Calculated properties

reaction MoCp(CO)(NO)* → Mo(CO)(NO)* + (Cp)* on Mo(321) | harmonic transition-state theory on rev-vdW-DF2 (remark: this method missed its lab check on barriers; the barrier may be too low, as DFT didn't follow the whole path; the saddle is mainly another motion than the bond's breaking) | log10 of the forward rate constant in s⁻¹ (200 °C): 11.9 | log10 of the forward rate constant in s⁻¹ (300 °C): 12.1 | log10 of the forward rate constant in s⁻¹ (400 °C): 12.2 | log10 of the backward rate constant in s⁻¹ (300 °C, per site at unit coverages): 6.4